When Hf2ZrNbN3 (R3m) is calculated with r²SCAN, the near-Fermi-level density of states (DOS, window half-width ≈ 0.2 eV) is 0.447 states/eV per atom.

When the CoAl(11-20) surface (P3m1) (4.0-Å-thick slab) is calculated with r²SCAN, the near-Fermi-level density of states (DOS, window half-width ≈ 0.2 eV) is 0.519 states/eV per atom, the spin polarization ratio near the Fermi energy is -15.95 % and the maximum spin magnetic moment on a single atom is 1.975 μ_B.

We ran HSE on the La2RuIr3(10-10) surface (P63/mmc) (4.7-Å-thick slab) and found that its near-Fermi-level density of states (DOS, window half-width ≈ 0.2 eV) is 0.575 states/eV per atom.

When a (100) surface slab of BaPdInSn2 (about 10 Å thick, orientation given in the ordered crystal's axes, with aluminum in place of the outermost indium) is calculated with HSE12s+SOC, the near-Fermi-level density of states (DOS, window half-width ≈ 0.2 eV) is 0.465 states/eV per atom.